Simulation summary

compound, space group, system, functional, remark, result
CH3O adlayer on the Co/Si-terminated CoSi2(110) surface, -, simulation cell of 1.21 nm² in the surface plane, r2SCAN+rVV10//rev-vdW-DF2, "not checked against measurements; the surface itself rearranges; at best metastable in rev-vdW-DF2; lies above a mixture of thinner and denser layers in rev-vdW-DF2; may be far too high, as forms that rebuild the surface were set aside", "mean formation energy per adsorbate (12.4 per nm², against CH4(g), H2O(g) and H2(g)) 0.94 eV"
the gas-phase dissociation SnCl3(NSi2H6) → SnCl3 + NSi2H6, -, -, CCSD(T)//ωB97X-D3(BJ), not checked against measurements, bond dissociation energy at 0 K 3.50 eV
α-quartz SiO2, P3221, "Zr on Si's site next to interstitial Na, charge 0, spin 1/2, about C1 symmetry, nucleus: O with 1 Si at 1.58 Å, 1 Zr at 2.06 Å and 1 Na at 2.14 Å, 2.06 Å from the atom with the most spin", HSE06, this charge is never the stable one, principal ¹⁷O hyperfine value (smallest in size) -5.40 MHz; principal ¹⁷O hyperfine value (middle in size) -6.61 MHz; principal ¹⁷O hyperfine value (largest in size) -15.3 MHz; core-polarization part of the isotropic ¹⁷O hyperfine coupling 1.57 MHz
BN, F-43m, "C on B's site next to Si on B's site, in its lowest form at each charge", HSE06, the pair may not be bound; not checked against measurements, transition level above valence band (+2/0) 3.81 eV; pressure coefficient of the transition level's height above the valence band (+2/0) 7 meV/GPa; pressure coefficient of the transition level's depth below the conduction band (+2/0) -3 meV/GPa
Ti3AlC(001)/a-HfO2/Ti3AlC(001) stack, -, O atom (bonded to 4 Hf at 2.09 to 2.49 Å; 3.9 Å from the defect's centre; 4.2 Å into the amorphous HfO2 from the electrode's outer plane) at interstitial O (1.2 Å outside the electrode's outer plane) in a stack, r2SCAN ΔSCF, atoms' shifts narrowly missed their lab check; one small model of the interface; includes a wider rearrangement of the stack; the stack's own moments are left out; the oxide's binding energies are probably too high, "core-level O 1s binding energy (from the Fermi level, calibrated to one measured line) 531.57 eV"
the gas-phase protolysis CuI + CH3CH(CH3)OH → Cu(CH3CH(CH3)O) + HI, -, -, PBE0-D3(BJ)//ωB97X-D3(BJ), the same calculation in ωB97M-V missed its lab check on transition metals' reaction enthalpies, reaction enthalpy at 298 K 166.0 kJ/mol
zinc-blende Si0.5Ge0.5, -, "point defect Mn_{Si}, an ordered alloy, charge 0, spin 3/2, about C3v symmetry, nucleus: Ge with 3 Si at 2.38 Å and 1 Mn at 2.45 Å, 2.45 Å from the atom with the most spin", HSE06, "may be spin-contaminated; sensitive to the k-mesh; rough, as it's sensitive to the k-mesh; the isotropic part lacks core polarization", principal ⁷³Ge hyperfine value (smallest in size) 5.44 MHz; principal ⁷³Ge hyperfine value (middle in size) 5.44 MHz; principal ⁷³Ge hyperfine value (largest in size) 5.48 MHz
wurtzite AlN, P63mc, "Si on Al's site next to a vacancy of N, net spin 1 μB at charge -1 and 0 μB at charge -2, in a metastable form at charge -1", DD-r2SCAN, one charge is never the lowest (negative U), transition level above valence band (-1/-2) 5.12 eV; transition level below conduction band (-1/-2) 1.52 eV
interstitial O in a non-crystalline In-Ga-Zn mixed oxide (In:Ga:Zn = 2:1:1 by moles of metal), -, "where, in charge state 0, a peroxide bond joins an O with 2.25 and 2.34 Å bonds to In and an O with 2.23, 2.29 and 2.30 Å bonds to In", HISS, "a learned potential made the glass; not checked against measurements, and a related check on crystals missed; a single hole may be bound too weakly; one site in one model; includes a lasting rearrangement of the glass", effective correlation energy U -1.17 eV
an O vacancy near the interface of amorphous SiO2 on β-Ga2O3(010), -, "1.5 Å into the amorphous SiO2 from interface 1, at a site bonded to 2 Si", HSE06, one site in one model; includes a wider rearrangement of the stack; this method missed its lab check; includes rebonding, mass-weighted displacement ΔQ between the charge states (+2/0) 20.7 amu^½ Å
monoclinic hafnium oxide, -, "Sr_{Hf}-Cu_{i} complex, charge state +2, total spin 1/2, approximate point group C1", DD-PBE0 on HSE06 geometries, -, net spin on all the Cu atoms 0.00 electrons; net spin on all the Hf atoms -0.03 electrons; net spin on all the O atoms 1.01 electrons; net spin on all the Sr atoms 0.02 electrons
interstitial oxygen near the interface between amorphous ZrO2 and the underlying amorphous Al2O3, -, "on the a-ZrO2 side, 3.2 Å from interface 2, bonds: 2 O at charge +2, 3 Zr at charge -2", HSE06, one site in one model; its depth differs with its charge; this method missed its lab check, transition level above valence band of amorphous ZrO2 (+2/+1) 1.13 eV; transition level below conduction band of amorphous ZrO2 (+2/+1) 3.93 eV; transition level above valence band of amorphous Al2O3 (+2/+1) 0.75 eV; transition level below conduction band of amorphous Al2O3 (+2/+1) 4.69 eV
an extra Rh atom in amorphous Ga2O3, -, "charge +1, mean over cells' lowest sites", r²SCAN, a learned potential made the glass, Bader charge of Rh 0.56 e; net spin moment 0.0 μB
wurtzite gallium nitride, -, "Ca_{Ga}-Be_{i} complex, charge +1, C1 but nearly Cs symmetry, local vibrational mode: the 3rd highest of 9 found about its light atoms, mostly of atoms other than the defect's Be", PBEsol at r2SCAN's lattice, further local modes may be missing; may lie within the host's longitudinal optical band, harmonic wavenumber 731 cm-1
alpha-calcium fluoride, -, "diffusion of interstitial Ge, path: the lowest for long-range travel, charge +2", PBEsol, depends on the cell's size; not checked against measurements, migration barrier 1.99 eV; migration volume (positive if pressure raises the barrier) 16.9 Å³; slope of the migration barrier with tensile biaxial strain in the (001) plane (minimum over orientations) -159 meV/%; slope of the migration barrier with tensile biaxial strain in the (001) plane (maximum over orientations) -96 meV/%; slope of the migration barrier with tensile strain under uniaxial stress along [110] (minimum over orientations) -107 meV/%; slope of the migration barrier with tensile strain under uniaxial stress along [110] (maximum over orientations) 58 meV/%
amorphous InGaO_x (In/Ga = 2/1), -, "O atom (bonded to 4 In at 2.11 to 2.18 Å) (the higher in coupling of 2 such), quenched structure 5, no defects", r2SCAN with semicore states, such values missed their lab check; a learned potential made the glass, quadrupole coupling C_Q of ¹⁷O 2.70 MHz